Computed values

When the gas-phase dissociative electron attachment e⁻ + AsMe2(NHMe) → AsMe(NHMe)⁻ + CH3 is calculated with PBE0-D3(BJ)//ωB97X-D3(BJ) (remark: not checked against measurements), the thermochemical threshold at 0 K is 2.01 eV. When the gas-phase dissociative ionization e⁻ + Si(OMe)3(StBu) → Si(OMe)3⁺ + StBu + 2 e⁻ is calculated with r²SCAN-D4//ωB97X-D3(BJ) (remark: not checked against measurements), the thermochemical threshold at 0 K is 10.06 eV.